Task: estimate the r²SCAN molecular dynamics result for the recoil ejection of Cl from the surface of hydroxylated α-Al2O3(0001), with 15.3 bridging OH per nm², then modified (added HCl: 0.7 per nm²) (kick along the outward normal to the Cl atom, which has no covalent bonds to the surface and is outermost, 1.37 nm² cell at 0 K) (remark: not checked against measurements; it's an ion on the surface but leaves neutral, so this includes moving an electron).
Answer: threshold recoil energy 5.81 eV and ratio of the threshold recoil energy to the frozen-atom removal energy 1.05

Task: estimate the r²SCAN molecular dynamics result for the recoil ejection of ZnCl from the surface of Cl-for-OH exchanged (6.9 nm⁻²) reconstructed amorphous InGaZnO4 with OH (outward-normal kick to the whole ZnCl group incl. shared ligands, 3 Zn-O, 1 Zn-Cl and 2 Cl-Zn bonds to the surface, Zn 1.70 Å below the highest atom, 1.16 nm² cell, 0 K) (remark: not checked against measurements; it probably has to squeeze past another atom; a weaker kick sends it skimming sideways, and might free it in the end; a learned potential made the glass; the threshold for a recoil of one of its atoms alone could be quite different).
Answer: threshold recoil energy 12.7 eV and ratio of the threshold recoil energy to the frozen-atom removal energy 1.46

Task: estimate the r²SCAN molecular dynamics result for the recoil ejection of Pd from the surface of bare Pd(100) (kick along the outward normal to the Pd atom, which has 8 Pd-Pd bonds to the surface and is outermost, 1.21 nm² cell at 0 K) (remark: this method missed its lab check on differences between elements' cohesive energies; r2SCAN probably overstates the slab's magnetism).
Answer: threshold recoil energy 5.23 eV and ratio of the threshold recoil energy to the frozen-atom removal energy 1.07

Q: What does r²SCAN molecular dynamics give for the recoil ejection of H from the surface of AlN(10-10) with one F on each top Al and one H on each top N (H bonded to 1 surface N atom and 0.64 Å lower than the highest atom, initial velocity along the outward normal, 0.93 nm² supercell, T = 0 K) (remark: not checked against measurements)?
A: The threshold recoil energy is 5.36 eV and the ratio of the threshold recoil energy to the frozen-atom removal energy is 1.04.

Q: What does r²SCAN molecular dynamics give for the recoil ejection of Si(OH) from the surface of 4H-SiC(0001), with one OH on each top Si atom (whole Si(OH) group kicked along the outward surface normal, 3 Si–C bonds to the surface, group's Si atom 2.06 Å below the topmost atom, 0.98 nm² cell, 0 K) (remark: not checked against measurements; may be off, as the trajectory didn't conserve energy well; the threshold for a recoil of one of its atoms alone could be quite different)?
A: The threshold recoil energy is 13.4 eV and the ratio of the threshold recoil energy to the frozen-atom removal energy is 1.32.

Task: estimate the r²SCAN molecular dynamics result for the recoil ejection of Cu from the surface of pristine Cu(111) after an uptake of 9.1 O atoms nm⁻² (Cu launched straight out along the surface normal, 6×Cu-Cu + 2×Cu-O bonds, 0.75 Å under the highest atom, A = 0.66 nm², T = 0 K) (remark: this method missed its lab check on differences between elements' cohesive energies; may be off, as the trajectory didn't conserve energy well).
Answer: threshold recoil energy 7.61 eV and ratio of the threshold recoil energy to the frozen-atom removal energy 1.36

Task: estimate the r²SCAN molecular dynamics result for the recoil ejection of Br from the surface of clean Ge(100)-p(2×2) buckled-dimer surface after addition of 4.7 HBr per nm² (bromine at the very top of the slab, attached through 1 Br–Ge bond, recoiling perpendicularly outward, 0 K, 1.28 nm² cell) (remark: this method missed its lab check on differences between elements' cohesive energies).
Answer: threshold recoil energy 3.90 eV and ratio of the threshold recoil energy to the frozen-atom removal energy 1.18